When GaAlN2 (P3m1) (+2.4% biaxial strain in the (0001) plane, other dimensions held) is calculated with PBE, the directionally averaged hole effective mass (harmonic mean) is 0.580 m_0, the E_strained − E_unstrained is 17.52 meV/atom and the mean in-plane normal stress in the tension-positive convention is 10.07 GPa.
When ordered GeSe0.5Te0.5 (Cm) ((010)-plane biaxial strain: -2%) is calculated with GLLB-SC, the average electron effective mass is 0.27 m_0.
When IrO4Ti (I-4m2) ([110] axis strained by +2%, remaining dimensions unchanged) is calculated with LDA, the near-Fermi-level density of states (DOS, window half-width ≈ 0.2 eV) is 0.655 states/eV per atom.
When Bi4BrNO4 (C2/m) (-1.5% [010] uniaxial strain) is calculated with PBEsol, the a is 11.88 Å, the cell length b is 3.542 Å, the unit-cell parameter c is 8.584 Å, the theoretical density is 9.279 g cm⁻³, the mean NN distance is 2.304 Å and the smallest first-neighbour distance of oxygen is 2.183 Å.